Calculated properties

1. CuO5RhZn3 in P3m1, temperature: 300: Boltzmann equation in r2SCAN r²SCAN-calculated mean κph at 300 K 26.3 W/m-K, lowest directional κL at 300 K (r2SCAN, phonon BTE) 16.27 W/m-K, ratio of largest to smallest principal lattice thermal conductivity at 300 K from the phonon Boltzmann equation at the r²SCAN level 1.92, average phonon linewidth-to-frequency ratio at 300 K from the Boltzmann transport equation with r2SCAN 0.6 %, off-diagonal fraction κOD/κL at 300 K (BTE, r2SCAN) 1 %
2. B2Li2Se5 in Cmme, temperature: 300: Boltzmann equation in r2SCAN r²SCAN-calculated mean κph at 300 K 0.87 W/m-K
3. pyrochlore lutetium stannate, temperature: 300: Boltzmann equation in r2SCAN r²SCAN-calculated mean κph at 300 K 2.25 W/m-K, lowest directional κL at 300 K (r2SCAN, phonon BTE) 2.25 W/m-K, ratio of largest to smallest principal lattice thermal conductivity at 300 K from the phonon Boltzmann equation at the r²SCAN level 1.00, mode-averaged phonon linewidth normalized by frequency at 300 K with the r2SCAN meta-GGA 5.2 %, off-diagonal fraction κOD/κL at 300 K (BTE, r2SCAN) 26 %
4. RbNa2Ag3P2 in R-3m, temperature: 300: Boltzmann equation in r2SCAN r²SCAN-calculated mean κph at 300 K 0.83 W/m-K
5. F6Mg2Zn in P42/mnm, temperature: 300: Boltzmann equation in r2SCAN r²SCAN-calculated mean κph at 300 K 9.5 W/m-K, lowest directional κL at 300 K (r2SCAN, phonon BTE) 8.97 W/m-K, ratio of largest to smallest principal lattice thermal conductivity at 300 K from the phonon Boltzmann equation at the r²SCAN level 1.18, mode-averaged phonon linewidth normalized by frequency at 300 K with the r2SCAN meta-GGA 1.8 %, off-diagonal fraction κOD/κL at 300 K (BTE, r2SCAN) 7 %
6. AlCu2O4Rh in P2/m, temperature: 300: Boltzmann equation in r2SCAN r²SCAN-calculated mean κph at 300 K 43.9 W/m-K, lowest directional κL at 300 K (r2SCAN, phonon BTE) 31.94 W/m-K, ratio of largest to smallest principal lattice thermal conductivity at 300 K from the phonon Boltzmann equation at the r²SCAN level 1.76, average phonon linewidth-to-frequency ratio at 300 K from the Boltzmann transport equation with r2SCAN 0.7 %, off-diagonal fraction κOD/κL at 300 K (BTE, r2SCAN) 0.0 %
7. ZnThN2 in P63/mmc, temperature: 300: Boltzmann equation in r2SCAN r²SCAN-calculated mean κph at 300 K 19.7 W/m-K
8. Ba2TiSnO6 in Fm-3m, temperature: 300: Boltzmann equation in r2SCAN r²SCAN-calculated mean κph at 300 K 8.2 W/m-K
9. yttrium oxide sulfide in P63/mmc, temperature: 300: Boltzmann equation in r2SCAN r²SCAN-calculated mean κph at 300 K 13.0 W/m-K, lowest directional κL at 300 K (r2SCAN, phonon BTE) 8.72 W/m-K, ratio of largest to smallest principal lattice thermal conductivity at 300 K from the phonon Boltzmann equation at the r²SCAN level 1.73, average phonon linewidth-to-frequency ratio at 300 K from the Boltzmann transport equation with r2SCAN 1.1 %, off-diagonal fraction κOD/κL at 300 K (BTE, r2SCAN) 2 %